Simulation summary

Formula; System; Functional; Remark; Shift of the vacuum level by the adsorbate (relative to the adsorbate-free surface) [eV]
aminated (001)-oriented monoclinic HfO₂ with surface densities of 3.8 nm⁻² for bridging NH₂ and 3.8 nm⁻² for bridging OH; reacted acetylacetone (enol) (split into C5H7O2 (on Hf) and H (on N)), adsorbate coverage of 0.95 per nm²; r2SCAN on r2SCAN+rVV10 geometries; "the surface is metastable, as it has a lower form; other products may be lower"; -1.00
trimethylsilylated α-cristobalite SiO₂(101) (2.4 OSiMe3/nm², 2.4 OH/nm²); intact adsorbed aniline, adsorbate coverage of 0.61 per nm²; r2SCAN on r2SCAN+rVV10 geometries; one of several forms of this termination; -0.04
bare AlN(10-10); adsorbed product of the step SiMe3(NMe2) → SiMe3* + NMe2*, coverage 1.08 per nm²; r2SCAN on r2SCAN+rVV10 geometries; the product may have lower forms; -0.42
bare α-Al₂O₃ (0001) substrate; reacted AlHMe2 (split into CH3Al (on O), H (on Al) and CH3 (on Al)), adsorbate coverage of 0.73 per nm²; r2SCAN on r2SCAN+rVV10 geometries; other products may be lower; 0.81
clean a-InGaZnO₄ slab; intact adsorbed BF3, adsorbate coverage of 0.86 per nm²; r2SCAN on r2SCAN+rVV10 geometries; one small patch, and a learned potential made the glass; 0.57
clean Si(100)-p(2×2) with buckled dimers; intact adsorbed acetone, adsorbate coverage of 0.85 per nm²; r2SCAN on r2SCAN+rVV10 geometries; -; -0.29
amorphous Si₃N₄ surface with 4.3 NH₂ and 4.3 NH groups per nm²; intact adsorbed HfBr4, adsorbate coverage of 0.86 per nm²; r2SCAN on r2SCAN+rVV10 geometries; "one small patch, and a learned potential made the glass; the surface is metastable, as it has a lower form; at best metastable, as a reacted form is lower"; 1.80